Simulation summary

PBEsol ΔSCF on r2SCAN+rVV10 geometries run on OH-terminated m-HfO2(-111) (terminal OH: 2.3 nm⁻², bridging OH: 2.3 nm⁻²), surface O atom (bonded to 3 Hf, and to Si of the adsorbate; 1.4 Å below the adsorbate-free surface's top heavy atom) beside the adsorbed product of the step O-SiH2(NEt2)* + H2O → O-SiH2(OH)* + HNEt2 (earlier: SiH2(NEt2)2 binds at O-H and loses NEt2 as HNEt2), surface coverage 0.76 nm⁻² (remark: its lab check passed, but had no case like this; the product may have lower forms) finished: EB(O 1s) (adsorbate-free surface E_vac = 0, calibrated to one experimental line) = 535.81 eV, O 1s binding energy shift relative to the substrate peak = 0.46 eV
r2SCAN with semicore states run on amorphous In-Ga-Zn-O (In:Ga:Zn = 3:2:1), Ga atom (bonded to 4 O at 1.81 to 1.91 Å), sample 3, generated by quenching, no defect introduced (remark: such values missed their lab check; a learned potential made the glass) finished: quadrupole interaction constant C_Q of the ⁷¹Ga nucleus = 24.0 MHz